tantalum diboride (TaB₂) (No. 191), La_{Ta} center | PBEsol on r2SCAN geometries (remark: not checked against measurements) | solution energy of La relative to bulk La and bulk Ta 3.42 eV
α-quartz SiO2 (P3221), Mg on Si's site next to interstitial Cu, charge +2, spin 3/2, about C1 symmetry, nucleus: O with 1 Si at 1.62 Å, 1 Mg at 1.91 Å and 1 Cu at 1.92 Å, 3.24 Å from the atom with the most spin | DD-PBE0 on HSE06 geometries (remark: the sign means little, as η is near 1) | C_Q(¹⁷O) -3.65 MHz
O dangling bond (backed by one Si) with added H near the interface of SiO2 on Si(001) under 1.5% biaxial compression, 5.4 Å into the a-SiO₂ from interface 1 | HSE06 hybrid DFT (remark: one site in one model; a nearby site is lower; a lower state of another sort isn't counted; a lower structure may be missing; this method missed its lab check) | reaction energy ΔE for passivation with a reservoir of H₂ molecules (Fermi level in the middle of the silicon band gap, negative when exothermic) -2.49 eV
3C-SiC (F-43m), C on Si's site next to a vacancy of Si, 3C polytype, charge -1, Cs symmetry, local vibrational mode: the 2nd highest of 3, in a phonon gap | PBEsol at r2SCAN's lattice (remark: its lab check passed, but had no case like this) | vibrational frequency in the harmonic approximation 704 1/cm
polar Pca2₁ phase of HfO₂ with 12.5 cat.% La and compensating vacancies on 3.12% of O sites, the La filling adjacent cation planes perpendicular to b in turn, mechanically free Hf₂₈La₄O₆₂ cell, single-domain switching by way of Pbcm, oxygen traversing the cation layers | DFT (PBEsol) (remark: the same calculation in r2SCAN+rVV10 missed its lab check; includes an atom's hop to another site; real films switch at far lower fields) | intrinsic coercive field from the maximum slope of the switching path, forward 20.7 MV/cm | intrinsic coercive field for backward switching, from the steepest slope of the energy path 16.0 MV/cm
near-interfacial F_i defect in an a-Al₂O₃/a-InGaZn₄O₇ stack, 3.7 Å into the amorphous Al2O3 from interface 1, bonded to 1 Al at charge +1, bonded to 2 Al at charge -1, Fermi level at the VBM of amorphous InGaZn4O7, against F2 molecules | HSE06 hybrid DFT (remark: one site in one model; includes a wider rearrangement of the stack; the defect moves or rebonds away from this site; its depth differs with its charge; not checked against measurements) | E^f (q = +1) -2.06 eV
rhombohedral lanthanum aluminum oxide (No. 167), Co_{Al} center, overall spin moment 2 μB when the defect charge is 0, 3 μB when it is -1, metastable arrangement when it is 0 | DD-r2SCAN (remark: a lower electronic state was found) | total mass-weighted distortion ΔQ (0/-1) 1.76 amu^½ Å | maximum ionic displacement between the 0 and -1 charge states 0.14 Å
single N atom bound to the Ir(111) slab already carrying 1.9 C2H5C5H4 fragments per nm², slab area 1.61 × 10⁻¹⁴ cm² per cell | optB88-vdW//rev-vdW-DF2 (remark: the same calculation in rev-vdW-DF2 missed its lab check on clean surfaces; the clean surface's cell may differ in width) | change in adsorption energy relative to the clean surface (positive = weaker binding) 0.10 eV
theta-aluminium oxide, V_{Al}-Hᵢ associate, charge -1, spin 1/2, on the Al site with 4 O at a mean 1.77 Å, about Cs symmetry, nucleus: Al with 4 O at 1.75 to 1.80 Å, 4.32 Å from the atom with the most spin, mean of 2 alike | HSE06 hybrid DFT (remark: the isotropic part lacks core polarization) | ²⁷Al isotropic hyperfine coupling constant 0.61 MHz | ²⁷Al anisotropic hyperfine constant b (A∥ = a + 2b) 0.33 MHz
amorphous Ta₂O₅ surface with OH at an areal density of 4.7 nm⁻², O atom (bonded to H and C; donating an H bond to O) of intact adsorbed acetic acid, adsorbed at an areal density of 0.79/nm² | HSE06 ΔSCF on r2SCAN+rVV10 geometries (remark: not checked against measurements; one small patch, and a learned potential made the glass; the surface is metastable, as it has a lower form; at best metastable, as a reacted form is lower) | O 1s core-level shift (CLS) from the O with H and C as bonded neighbors in an isolated AcOH molecule -1.44 eV
diamond cubic elemental silicon (No. 227), Sn_{Si}-Crᵢ associate, charge +1, spin 5/2, about C2v symmetry, nucleus: Si with 4 Si at 2.33 to 2.42 Å and 1 Cr at 2.48 Å, 2.48 Å from the atom with the most spin, mean of 2 alike | HSE06 hybrid DFT (remark: the isotropic part lacks core polarization) | ²⁹Si HFC A_xx (principal value of smallest magnitude) 7.01 MHz | intermediate-magnitude principal value of the ²⁹Si hyperfine tensor 7.52 MHz | largest-magnitude principal value of the ²⁹Si hyperfine tensor 9.21 MHz
cuprite (dicopper oxide), Sc_{Cu} center | HSE06 hybrid DFT (remark: a further charge may be stable) | upper limit of the stable charge-state range 2 e | q_min (lowest stable charge state) 0.00 e
the product complex of the gas-phase abstraction Ir(Me-amd)(CO)2 + NH2 → Ir(CH3NC(CH3)NCH2)(CO)2 + NH3, doublet; Me-amd: N,N'-dimethylacetamidinate | PBE0-D3(BJ)//ωB97X-D3(BJ) (remark: not checked against measurements) | enthalpy minus the summed enthalpies of the isolated reactants, all at 298 K -112.7 kJ mol⁻¹
anatase titanium(IV) oxide, Cu_{Ti} center, net magnetization 3 μB (q = 0), 2 μB (q = -1) | DD-r2SCAN (remark: the same atoms are lower as another defect; the host itself traps this carrier about as well) | acceptor ionization energy (0/−) 1.02 eV | acceptor level (0/−) below E_c 2.96 eV
reaction Ru(hfac)2(CO)2(g) + 6 NH3(g) → Ru(s) + 6 HCN(g) + 6 CO(g) + H2(g) + 12 HF(g), hfac: hexafluoroacetylacetonate | optB88-vdW//rev-vdW-DF2 (remark: this method missed its lab check, putting depositions too far uphill) | electronic energy of reaction 12.19 eV | Gibbs reaction energy at 200 °C, all gases at 1 bar each -2.90 eV | Gibbs reaction energy at 300 °C, all gases at 1 bar each -5.70 eV | Gibbs reaction energy at 400 °C, all gases at 1 bar each -8.49 eV
Rh self-diffusion along the coincidence interface of Rh(111) with N-terminated wurtzite AlN(000-1), matched at 4:3 surface cells, rotated by 30°, AlN strained by -0.1% and -0.1% | DFT (PBEsol) (remark: the same calculation in r2SCAN missed its lab check; an idealized interface) | vacancy formation energy of Rh 0.63 eV
monoclinic zirconium oxide, Ga_{Zr}-Si_{Zr} associate, charge -1, C1 symmetry, local vibrational mode: the 3rd highest of 3 | RPBE at r2SCAN's lattice (remark: its lab check passed, but had no case like this; may lie within the host's longitudinal optical band) | vibrational frequency in the harmonic approximation 820 1/cm
single Al adatom at an A-type step on Al(111) with 50% Cu in the edge row, at every other site | transition-state theory on PBEsol with r2SCAN+rVV10's prefactor (remark: the same calculation in r2SCAN+rVV10 missed its lab check on barriers; the added element's arrangement is assumed) | rate constant k(25 °C) per path for hops along the step's lower edge 140000 s⁻¹ | rate constant k(100 °C) per path for hops along the step's lower edge 4.9e+06 s⁻¹ | rate constant k(250 °C) per path for hops along the step's lower edge 2.9e+08 s⁻¹ | rate constant k(400 °C) per path for hops along the step's lower edge 2.8e+09 s⁻¹
a 2-atom Zn cluster on bare θ-TaN(0001), ending in Ta, lowest form found, unreacted with the surface | r2SCAN+rVV10 (remark: this method missed its lab check; the program warned about an electronic state; the slab's magnetism may be an artefact) | E_b/n relative to isolated adatoms (positive = attractive) -0.05 eV | adatom detachment energy (one atom, final state an isolated adatom) -0.10 eV | formation energy per atom with respect to bulk metal -0.53 eV | average binding energy per atom of the supported cluster, free-atom reference (positive = bound) 2.22 eV
zinc-blende Si₀.₅Ge₀.₅ (No. 216), Sn_{Ge}-V_{Si} associate, ordered alloy, q = -1, S = 1/2, near-Cs symmetry | PBEsol on HSE06 geometries (remark: sensitive to the k-mesh) | spin population summed over all Ge atoms 0.52 electrons | spin population summed over all Si atoms 0.46 electrons | spin population summed over all Sn atoms 0.01 electrons
HfO2 (Pca21), Ti on Hf's site next to interstitial H, charge 0, spin 1/2, about C1 symmetry | DD-PBE0 on HSE06 geometries (remark: the electron may be partly the host's own) | spin population summed over all H atoms 0.01 electrons | spin population summed over all Hf atoms 0.01 electrons | spin population summed over all O atoms 0.07 electrons | spin population summed over all Ti atoms 0.90 electrons
(110) face of tungsten with 0.5 monolayer of atomic oxygen in a (2×1) superstructure on threefold-coordinated hollow sites, reaction H2S → SH* + H* (dissociative adsorption), slab model with a 1.13 nm² lateral cell | r2SCAN+rVV10 (remark: this method missed its lab check on barriers) | activation barrier relative to the adsorbed state 0.20 eV | energy of the transition state above the separated reactants -0.57 eV | ΔE‡_rev 1.55 eV
ordered Hf₀.₅Zr₀.₅O₂ (No. 65), Liᵢ center, using elemental reference phases for the atomic chemical potentials | rev-vdW-DF2 with HSE06 band edges (remark: a lower state may be missing; not checked against measurements) | defect formation enthalpy with the Fermi energy at midgap -1.69 eV | preferred defect charge q with the electron chemical potential at mid-gap 1 e
SiH₃SiH₂SiH₂ adsorbed on a Co/Si-terminated CoSi(100) slab already carrying 1.3 iPr-amd per nm², 1.56 nm² cell, iPr-amd: N,N'-diisopropylacetamidinate | r2SCAN+rVV10//rev-vdW-DF2 (remark: the same calculation in rev-vdW-DF2 missed its lab check on clean surfaces; an adsorbate has partly split; an adsorbed state may be short-lived; the clean surface was searched harder than the layer; the slab's lower magnetic state isn't used; the clean surface's cell may differ in width) | change in adsorption energy relative to the clean surface (positive = weaker binding) 0.84 eV